Q: What does GGA-PBE give for NbWMo2Si8 in I-4m2, no. 119?
A: The DOS near E_F (about ±0.4 eV) is 0.246 states/eV per atom.

Q: What does GGA-PBE give for MnFePtNi9 in P4mm (-2% biaxial strain in the (110) plane)?
A: The DOS near E_F (about ±0.4 eV) is 1.123 states/eV per atom, the spin polarization near the Fermi level is -38.66 %, the max. atomic spin moment m_s is 3.308 μ_B, the strain energy is 11.43 meV atom⁻¹ and the average in-plane normal stress (+ tensile, − compressive) is -7.924 GPa.